Simulation summary

Crystal	Theory	Remark	Result
P42/nmc HfO2(101) on R-3m RbErS2(0001)	r²SCAN+rVV10	-	work of separation 0.203 J/m²; shortest distance across 3.01 Å; interface dipole 0.634 eV
Im-3m Mo(100) on Fm-3m PbS(100)	r²SCAN+rVV10	this method failed a lab check: work of separation	work of separation 2.64 J/m²
single-layer Sb2Te3/Mo(100)	r²SCAN+rVV10	the sheet didn't stay whole	unrelaxed work of separation 3.96 J/m²; spacing 1.88 Å; work function of the contact 3.96 eV; change of vacuum level on adding the sheet 0.453 eV
PbTiO3(100) [P4mm]/Si(110) [Fd-3m] heterointerface	r²SCAN+rVV10 with HSE06 band edges	-	valence offset (film less substrate) -1.89 eV; conduction offset (film less substrate) -0.148 eV
Y2S3(10-1) [P21/m]/SrTiO3(100) [Pm-3m] heterointerface	r²SCAN+rVV10 with HSE06 band edges	-	valence offset (film less substrate) 1.83 eV; conduction offset (film less substrate) 0.833 eV
P63/mmc La(0001) on P63/mmc MoS2(0001)	r²SCAN+rVV10 with HSE06 band edges	this method failed a lab check: a barrier's change between two metals on one substrate	electron barrier 0.492 eV; hole barrier 0.954 eV
SrSn2As2(0001) [R-3m]/RbAu(110) [Pm-3m] stack	r²SCAN+rVV10	this method failed a lab check: work of separation	work of separation 0.472 J/m²
PtCoO2(11-20) [R-3m]/PbTe(100) [Fm-3m] stack	r²SCAN+rVV10	this method failed a lab check: work of separation	work of separation 1.29 J/m²
Mo(110) [Im-3m]/W(110) [Im-3m] stack, lattice match 2	r²SCAN+rVV10	-	work of separation 6.49 J/m²; shortest distance across 2.72 Å; contact potential -0.320 eV
LiRhO2(0001) [R-3m]/CuGaS2(101) [I-42d] heterointerface	r²SCAN+rVV10 with HSE06 band edges	-	valence offset (film less substrate) 0.637 eV; conduction offset (film less substrate) 1.84 eV
Cu6Sn5(110) [C2/c]/LiH(100) [Fm-3m] stack	r²SCAN+rVV10	-	shortest distance across 1.63 Å; interface dipole 0.969 eV
SiO2(100) [P41212]/B(11-20) [R-3m] heterointerface, lattice match 4	r²SCAN+rVV10 with HSE06 band edges	-	valence offset (film less substrate) -5.79 eV; conduction offset (film less substrate) -0.285 eV